First-principles data

RbCsGeSeS2 [C2/m]
functional: r2SCAN+rVV10
field gradient Vzz (Cs): 5.71 ×10²¹ V/m²
field gradient's asymmetry (Cs): 0.63
quadrupole coupling size (Cs): 0.474 MHz
highest NQR line (Cs): 0.097 MHz
field gradient Vzz (Rb): 2.77 ×10²¹ V/m²
field gradient's asymmetry (Rb): 0.67

InZrHf4 [C2/m]
functional: r2SCAN meta-GGA
field gradient Vzz (Zr): -8.19 ×10²¹ V/m²
field gradient's asymmetry (Zr): 0.11
quadrupole coupling size (Zr): 34.8 MHz
highest NQR line (Zr): 10.4 MHz
field gradient Vzz (In): 1.18 ×10²¹ V/m²
field gradient's asymmetry (In): 0.57

Rh3Ba2 [Cmce]
functional: r2SCAN meta-GGA
field gradient Vzz (Ba): -9.41 ×10²¹ V/m²
field gradient's asymmetry (Ba): 0.75
quadrupole coupling size (Ba): 53.7 MHz
highest NQR line (Ba): 29.3 MHz

PtPdFeV [I-4m2]
functional: r2SCAN meta-GGA
field gradient Vzz (V): -0.24 ×10²¹ V/m²
field gradient's asymmetry (V): 0.00
quadrupole coupling size (V): 0.297 MHz
highest NQR line (V): 0.064 MHz
field gradient Vzz (Fe): -2.07 ×10²¹ V/m²
field gradient's asymmetry (Fe): 0.00

C4H8AgNO4S2 [P21/c]
functional: r2SCAN+rVV10
field gradient Vzz (Ag): -10.9 ×10²¹ V/m²
field gradient's asymmetry (Ag): 0.54
field gradient Vzz (N): 0.41 ×10²¹ V/m²
field gradient's asymmetry (N): 0.72
quadrupole coupling size (N): 0.203 MHz
highest NQR line (N): 0.189 MHz

AlBaGeH [P3m1]
functional: r2SCAN meta-GGA
field gradient Vzz (H): 0.51 ×10²¹ V/m²
field gradient's asymmetry (H): 0.00
quadrupole coupling size (H): 0.035 MHz
highest NQR line (H): 0.026 MHz

Zr2FeRh [P4/mmm]
functional: r2SCAN meta-GGA
field gradient Vzz (Zr): -0.58 ×10²¹ V/m²
field gradient's asymmetry (Zr): 0.00
quadrupole coupling size (Zr): 2.49 MHz
highest NQR line (Zr): 0.746 MHz
field gradient Vzz (Fe): 1.63 ×10²¹ V/m²
field gradient's asymmetry (Fe): 0.00

Mo2ErKO8 [Pbcn]
functional: r2SCAN meta-GGA
field gradient Vzz (K): 1.46 ×10²¹ V/m²
field gradient's asymmetry (K): 0.32
quadrupole coupling size (K): 2.13 MHz
highest NQR line (K): 1.08 MHz
field gradient Vzz (Mo): -8.76 ×10²¹ V/m²
field gradient's asymmetry (Mo): 0.44

C7H11NO4S [P-1]
functional: r2SCAN+rVV10
field gradient Vzz (N): 3.06 ×10²¹ V/m²
field gradient's asymmetry (N): 0.24
quadrupole coupling size (N): 1.51 MHz
highest NQR line (N): 1.23 MHz
field gradient Vzz (S): -0.98 ×10²¹ V/m²
field gradient's asymmetry (S): 0.86

PaSc2Rb3S6 [C2/m]
functional: r2SCAN+rVV10
field gradient Vzz (Sc): 0.26 ×10²¹ V/m²
field gradient's asymmetry (Sc): 0.12
quadrupole coupling size (Sc): 1.38 MHz
highest NQR line (Sc): 0.296 MHz

Rh4CaO8 [R-3m]
functional: r2SCAN meta-GGA
field gradient Vzz (Ca): -1.24 ×10²¹ V/m²
field gradient's asymmetry (Ca): 0.00
quadrupole coupling size (Ca): 1.22 MHz
highest NQR line (Ca): 0.262 MHz

SnCo2Y2 [C2/c]
functional: r2SCAN meta-GGA
field gradient Vzz (Y): 4.88 ×10²¹ V/m²
field gradient's asymmetry (Y): 0.93
field gradient Vzz (Co): 2.76 ×10²¹ V/m²
field gradient's asymmetry (Co): 0.73
quadrupole coupling size (Co): 28.1 MHz
highest NQR line (Co): 5.68 MHz

W2CrYO8 [P2/c]
functional: r2SCAN+U
field gradient Vzz (W): 8.22 ×10²¹ V/m²
field gradient's asymmetry (W): 0.96

Na3Sr3Sb2As [P-62m]
functional: r2SCAN+rVV10
field gradient Vzz (Na): 0.40 ×10²¹ V/m²
field gradient's asymmetry (Na): 0.94
quadrupole coupling size (Na): 1.01 MHz
highest NQR line (Na): 0.574 MHz
field gradient Vzz (Sr): 4.13 ×10²¹ V/m²
field gradient's asymmetry (Sr): 0.15

Sc2ZrZn9 [R-3m]
functional: r2SCAN meta-GGA
field gradient Vzz (Sc): 0.30 ×10²¹ V/m²
field gradient's asymmetry (Sc): 0.05
quadrupole coupling size (Sc): 1.59 MHz
highest NQR line (Sc): 0.340 MHz
field gradient Vzz (Zr): -1.00 ×10²¹ V/m²
field gradient's asymmetry (Zr): 0.58

Sn2GaSr [C2/c]
functional: r2SCAN meta-GGA
field gradient Vzz (Sr): 1.51 ×10²¹ V/m²
field gradient's asymmetry (Sr): 0.29
quadrupole coupling size (Sr): 11.1 MHz
highest NQR line (Sr): 1.84 MHz
field gradient Vzz (Ga): 5.17 ×10²¹ V/m²
field gradient's asymmetry (Ga): 0.57

AgK2I4 [P21/m]
functional: r2SCAN+rVV10
field gradient Vzz (Ag): -9.90 ×10²¹ V/m²
field gradient's asymmetry (Ag): 0.78

RbNa2Sn2Br7 [Imm2]
functional: r2SCAN+rVV10
field gradient Vzz (Rb): -0.49 ×10²¹ V/m²
field gradient's asymmetry (Rb): 0.47
quadrupole coupling size (Rb): 1.58 MHz
highest NQR line (Rb): 0.817 MHz
field gradient Vzz (Na): 0.21 ×10²¹ V/m²
field gradient's asymmetry (Na): 0.34

CdK6O4 [P63mc]
functional: r2SCAN meta-GGA
field gradient Vzz (Cd): -1.25 ×10²¹ V/m²
field gradient's asymmetry (Cd): 0.00

Na2MnC2O6 [R-3]
functional: r2SCAN+U
field gradient Vzz (Na): 0.143 ×10²¹ V/m²
field gradient's asymmetry (Na): 0.00
quadrupole coupling size (Na): 0.361 MHz
highest NQR line (Na): 0.180 MHz
field gradient Vzz (Mn): -0.88 ×10²¹ V/m²
field gradient's asymmetry (Mn): 0.01

AgPd5Mg2 [I4/mmm]
functional: r2SCAN meta-GGA
field gradient Vzz (Mg): 0.46 ×10²¹ V/m²
field gradient's asymmetry (Mg): 0.36
quadrupole coupling size (Mg): 2.19 MHz
highest NQR line (Mg): 0.641 MHz
field gradient Vzz (Ag): -6.04 ×10²¹ V/m²
field gradient's asymmetry (Ag): 0.00

BiCuMg14 [P-6m2]
functional: r2SCAN meta-GGA
field gradient Vzz (Bi): 18.1 ×10²¹ V/m²
field gradient's asymmetry (Bi): 0.00
quadrupole coupling size (Bi): 184 MHz
highest NQR line (Bi): 30.7 MHz

C8H9FN6O [P-1]
functional: r2SCAN+rVV10
field gradient Vzz (O): -12.6 ×10²¹ V/m²
field gradient's asymmetry (O): 0.82
quadrupole coupling size (O): 7.83 MHz
highest NQR line (O): 2.13 MHz
field gradient Vzz (F): 28.3 ×10²¹ V/m²
field gradient's asymmetry (F): 0.07

Tl2Ca2USe6 [C2/m]
functional: r2SCAN+rVV10
field gradient Vzz (Tl): -4.93 ×10²¹ V/m²
field gradient's asymmetry (Tl): 0.19
field gradient Vzz (Ca): 0.68 ×10²¹ V/m²
field gradient's asymmetry (Ca): 0.08
quadrupole coupling size (Ca): 0.672 MHz
highest NQR line (Ca): 0.144 MHz

GaGeTe3 [Cmc21]
functional: r2SCAN+rVV10
field gradient Vzz (Ga): -2.73 ×10²¹ V/m²
field gradient's asymmetry (Ga): 0.14
quadrupole coupling size (Ga): 11.3 MHz
highest NQR line (Ga): 5.67 MHz
field gradient Vzz (Ge): -0.84 ×10²¹ V/m²
field gradient's asymmetry (Ge): 0.96

ScSr2AsO6 [Fm-3m]
functional: r2SCAN meta-GGA
field gradient Vzz (Sr): 0.00 ×10²¹ V/m²
field gradient Vzz (Sc): 0.00 ×10²¹ V/m²
field gradient Vzz (As): 0.00 ×10²¹ V/m²
field gradient Vzz (O): 9.62 ×10²¹ V/m²
field gradient's asymmetry (O): 0.00
quadrupole coupling size (O): 5.96 MHz

Nb4ZrS8 [P63/mmc]
functional: r2SCAN meta-GGA
field gradient Vzz (Zr): -9.92 ×10²¹ V/m²
field gradient's asymmetry (Zr): 0.00
quadrupole coupling size (Zr): 42.2 MHz
highest NQR line (Zr): 12.7 MHz

FeGdKO3 [Cmcm]
functional: r2SCAN+U
field gradient Vzz (K): 1.94 ×10²¹ V/m²
field gradient's asymmetry (K): 0.51
quadrupole coupling size (K): 2.83 MHz
highest NQR line (K): 1.48 MHz
field gradient Vzz (Gd): 22.2 ×10²¹ V/m²
field gradient's asymmetry (Gd): 0.23

tetragonal thallium indium selenide
functional: r2SCAN+rVV10
field gradient Vzz (Tl): 2.82 ×10²¹ V/m²
field gradient's asymmetry (Tl): 0.00
field gradient Vzz (In): -4.07 ×10²¹ V/m²
field gradient's asymmetry (In): 0.00
quadrupole coupling size (In): 75.9 MHz
highest NQR line (In): 12.7 MHz

AuRbPo [Pmma]
functional: r2SCAN+rVV10
field gradient Vzz (Rb): 3.32 ×10²¹ V/m²
field gradient's asymmetry (Rb): 0.52
quadrupole coupling size (Rb): 10.7 MHz
highest NQR line (Rb): 5.60 MHz
field gradient Vzz (Po): -82.8 ×10²¹ V/m²
field gradient's asymmetry (Po): 0.85

Hf4AuGaN2 [P-6m2]
functional: r2SCAN meta-GGA
field gradient Vzz (Ga): -15.5 ×10²¹ V/m²
field gradient's asymmetry (Ga): 0.00
quadrupole coupling size (Ga): 64.2 MHz
highest NQR line (Ga): 32.1 MHz
field gradient Vzz (N): -0.48 ×10²¹ V/m²
field gradient's asymmetry (N): 0.00

CsTl(SO4)2 [P-3]
functional: r2SCAN meta-GGA
field gradient Vzz (S): -2.64 ×10²¹ V/m²
field gradient's asymmetry (S): 0.00
quadrupole coupling size (S): 4.43 MHz
highest NQR line (S): 2.21 MHz